DFT results

| formula | symmetry | system | theory | remark | result | measured |
|---|---|---|---|---|---|---|
| HfV2S2Se4 | P3m1 | - | rVV10 | - | volume per atom 21.6 Å³ per atom | - |
| rhombohedral VSe₂ | No. 160 | at 3 GPa | rVV10 | - | net magnetic moment μ 0.29 μ_B/atom | - |
| triclinic TiZnO₃ | No. 2 | - | MACE-MPA-0 (machine-learned potential) | - | E_f -2.48 eV atom⁻¹ | TiZnO3 (R-3): formation enthalpy -309.1 kcal/mol (298 K) |
| monoclinic ZrSeS | No. 10 | - | HSE06+D3(BJ) | - | calculated smallest valence-to-conduction band gap at the same k-point 1.398 eV | - |
| tetragonal Ru₃W | No. 123 | - | DFT (PBEsol) | - | Debye characteristic temperature from elastic data 466.2 K | - |
| PtSi2 | Pnnm | - | DFT (PBEsol) | - | EPC constant λ 0.388; mean free path of electrons at 300 K 7.943 nm | - |
| Ca4TaSbN6 | C2 | - | DFT (LDA) | doubtful: it includes the strain energy of another functional's geometry | E_f -1.19 eV atom⁻¹ | - |
| rhombohedral AuSr₂O₂Cl | No. 166 | - | PET-OMAD-S (machine-learned potential) | - | GH 16.61 GPa; Young's modulus E in the Hill approximation 45.11 GPa; elastic constant C11 83.00 GPa; elastic constant C12 47.82 GPa; elastic constant C13 34.80 GPa; elastic constant C33 78.77 GPa | - |
| rhombohedral CdCa₂SO₆ | No. 148 | - | B1WC | - | calculated electronic band gap 3.75 eV | - |
| monoclinic AlGaIn₂As₃P | No. 8 | +1% biaxial strain in the (001) plane | hybrid DFT (HSE06) | - | lattice parameter along the a axis 13.82 Å; unit cell dimension b 4.168 Å; c-axis length 7.107 Å; mass density 4.799 g cm⁻³; average nearest-neighbor distance 2.470 Å; shortest bond length from In to its first coordination sphere 2.564 Å | - |
| cubic Pt₃HfB | No. 221 | on the lattice of HfRh3B | MACE-MPA-0 (machine-learned potential) | - | lowest optical-branch frequency at the BZ center (negative for an imaginary mode) -57.02 cm-1 | - |
| 2H-CuScO₂ | No. 194 | +2.25% shear strain between [0001] and [11-20] | DFT (r2SCAN) | - | elastic strain energy 0.424 meV atom⁻¹; σ_shear 0.457 GPa | - |
| Heusler InNi₂Zr | - | - | DFT (LDA) | - | density of states within about 0.2 eV of the Fermi energy 0.809 states/eV per atom; mean carrier speed at the Fermi energy 3.396 10⁵ m/s | - |
| ZnTlAlSeTe3 | P1 | - | r2SCAN+D3(BJ)-ATM | - | volume per atom 30.7 Å³ per atom | - |
| tetragonal CdHf | No. 129 | - | DFT (PBEsol) | - | ρph(300 K) in the ab plane 19.09 micro-ohm cm; ρc (phonon-limited, 300 K) 25.38 micro-ohm cm; EPC constant λ 0.467; mean free path of electrons at 300 K 9.258 nm | - |
| tetragonal IrMoSr | No. 129 | - | DFT (PBEsol) | - | elastic constant C33 71.35 GPa; elastic constant C44 27.67 GPa; direction-averaged Drude plasma frequency 3.660 eV; ωp (basal plane) 4.327 eV; intraband plasma energy for polarisation parallel to the c axis 1.655 eV; orientationally averaged ρλ figure of merit 13.88 10⁻¹⁶ Ω m² | - |
| tetragonal RhMnCaP₂ | No. 119 | - | mBEEF | - | density of states within about 0.2 eV of the Fermi energy 0.356 states/eV per atom | - |
| tetragonal Cu₂AuPS₄ | No. 121 | - | hybrid DFT (HSE06) | - | volume per atom 18.6 Å³ per atom | - |
| monoclinic SrBa₃C₈ | No. 5 | +3.6% shear strain between [100] and [010] | DD-RSH-CAM+SOC | - | calculated electronic band gap 4.85 eV | - |
| orthorhombic InAlCdO₄ | No. 74 | - | mBEEF | - | me* 0.26 m₀ | - |
| rhombohedral Cu₃Rh₂ | No. 166 | - | r2SCAN+SOC | - | E_f 0.04 eV atom⁻¹ | - |
| triclinic Sb₃AsO₄F₄ | No. 1 | - | SevenNet-0+D3(BJ) (machine-learned potential) | - | lowest optical-branch frequency at the BZ center (negative for an imaginary mode) 67.46 cm-1 | - |
| tetragonal CoTa₂ | No. 140 | - | DFT (PBEsol) | - | room-temperature resistivity 38.6 micro-ohm cm | - |
| SrPdF6 | R-3 | - | GW (G0W0@HSE06) | - | calculated smallest valence-to-conduction band gap at the same k-point 7.030 eV | - |
| L12 Rh₃Ta | - | +2.4% uniaxial strain along [001], other dimensions held | PET-OMAD-S (machine-learned potential) | - | elastic strain energy 10.12 meV atom⁻¹; uniaxial stress (+ tensile, − compressive) 9.412 GPa | - |
| ZrTe2 | R-3m | -1% biaxial strain in the (0001) plane | r2SCAN+D3(BJ) | - | lattice parameter along the a axis 3.946 Å; c-axis length 21.01 Å; mass density 6.093 g cm⁻³; average nearest-neighbor distance 2.897 Å; shortest bond length from Zr to its first coordination sphere 2.897 Å; distance from Zr to its farthest first-shell neighbor 2.897 Å | unstrained ZrTe2 (P-3m1): density 6.38 g/cm³ |
| NaYRuH6 | F-43m | - | hybrid DFT (HSE06) | - | calculated electronic band gap 3.96 eV | - |
| cubic WYbF₆ | No. 225 | - | DFT (r2SCAN) | - | mass density 5.213 g cm⁻³; average nearest-neighbor distance 2.015 Å; lattice parameter along the a axis 8.434 Å; mean distance between the ytterbium site and the 6 closest atoms 2.233 Å | - |
| orthorhombic Au₄CaSr₃Sb₄ | No. 42 | - | DFT (PBEsol) | - | volume per atom 27.2 Å³ per atom | - |
| trigonal BiPtLaO₆ | No. 149 | - | HISS | - | Debye characteristic temperature from elastic data 367.0 K | - |
| tetragonal Zn₂YGe | No. 123 | +0.8% biaxial strain in the (001) plane | DFT (r2SCAN) | without LO-TO splitting | ω_max(Γ) 216 cm-1 | - |
| C40 NbSi₂ | No. 180 | - | hybrid DFT (HSE06) | without LO-TO splitting | ω_max(Γ) 407 cm-1 | - |